First-principles data

Calculations on tetragonal Sr3STe2 (I4/mmm) with SCAN (remark: doubtful: it includes the strain energy of another functional's geometry) yield an E_form of -2.1 eV/atom.
Calculations on rhombohedral ordered Cd0.6Zn0.4S0.6Se0.4 (R3m) with LAK yield a theoretical band gap of 2.0 eV.
Calculations on trigonal ordered Sc0.5Al0.5N (P-3m1) with GGA-PBEsol yield a G_H of 168.4 GPa, an isotropic Young's modulus in the Voigt–Reuss–Hill (VRH) scheme of 406.6 GPa, a C11 of 466.5 GPa, a C12 of 129.2 GPa and a C13 of 90.27 GPa.
Calculations on trigonal SnLiAs (P3m1) with r2SCAN+rVV10 yield a mean atomic volume of 24 A^3/atom.